We ran GGA-PBEsol on the band of the symmetric Si-H stretch of SiH2 bonded to C and Si (one mode per cell) at the reacting site before the step SiH2CH3* → SiH* + CH4(g) (at two bonded surface atoms (Si-SiH2CH3 and Si-H)) on otherwise hydrogen-terminated Si(110) surface (in-plane cell area of 1.3 nm²) (remark: not checked against measurements; rough, from few k-points) and found that its infrared intensity per cell, sum of the two in-plane polarizations is 170 km/mol.

We ran GGA-PBEsol on the band of the bend of OH bonded to Hf (2 modes per cell) at the reacting site before the step Hf-O-H* + SiH3(NiPr2) → Hf-O-SiH3* + HNiPr2 (earlier: HfCl4 binds at O-H and loses Cl as HCl, then H2O replaces the grafted group's Cl with OH, releasing HCl (three times)) on (101)-oriented alpha-cristobalite SiO2 with 4.9 Q3 Si-OH surface sites per nm² (in-plane cell area of 1.6 nm²) (remark: not checked against measurements; less sure, as it couples to atoms that were held; rough, from few k-points) and found that its infrared intensity per cell, sum of the two in-plane polarizations is 600 km/mol.